Crystal  Space group  Case  Theory  Remark  Result
ε-TaN  P-62m  Bi on the Ta site (Bi_Ta) (6-fold site), 1/18 substitution  vdW-DF-C09  doubtful: it includes the strain energy of another functional's geometry  substitution energy E_sub 7.85 eV
Cd4ZnS3Se2  Cm  neutral Cd vacancy defect (Vac_Cd) (site 2 of 4), 30-atom supercell, referenced to the pure elements  HSE06  doubtful: it includes the strain energy of another functional's geometry  ΔEf 3.74 eV
ZrTa2WC4  -  slab cut parallel to the (11-20) plane, roughly 8 Å in thickness, outermost Ta sites occupied by Hf  MS-PBEl  -  electronic density of states near the Fermi level (within about 0.2 eV) 0.378 states/eV per atom
Ca4PbTe5  I4/mmm  (1 1 0) surface, d_slab = 9.5 Å  r²SCAN+rVV10  -  ionization energy 4.60 eV